Simulation summary

NaMgLaAg [F-43m, No. 216] | OFR2 | heat of formation: 0.0 eV per atom